When Ge₂S₅Sr in Fd3̄m is calculated with r²SCAN+rVV10, the quadrupole coupling size (Ge) is 25.1 MHz and the highest NQR line (Ge) is 4.18 MHz.
We ran r²SCAN+rVV10 on C8H4ClNO2 in Pna21 and found that its quadrupole coupling size (Cl) is 69.4 MHz and its highest NQR line (Cl) is 34.8 MHz.
We ran r²SCAN on Ba₂GaInO₅ in Imma and found that its quadrupole coupling size (In) is 233 MHz, its highest NQR line (In) is 38.8 MHz, its field gradient Vzz (Ga) is -8.40 ×10²¹ V/m², its field gradient's asymmetry (Ga) is 0.09, its quadrupole coupling size (Ga) is 34.7 MHz and its highest NQR line (Ga) is 17.4 MHz.
When AlCaMgZn₂ in I4̄m2 is calculated with r²SCAN, the quadrupole coupling size (Mg) is 0.696 MHz, the highest NQR line (Mg) is 0.209 MHz, the field gradient Vzz (Zn) is 2.24 ×10²¹ V/m², the field gradient's asymmetry (Zn) is 0.58, the quadrupole coupling size (Zn) is 6.60 MHz and the highest NQR line (Zn) is 1.87 MHz.